Compound  Symmetry  System  Theory  Theoretical energy gap [eV]
monoclinic LuGaO₃  No. 12  on the lattice of InGaO3  PBE  3.0
trigonal Al₃B₃N₄As₂  No. 156  -  rev-vdW-DF2  0.0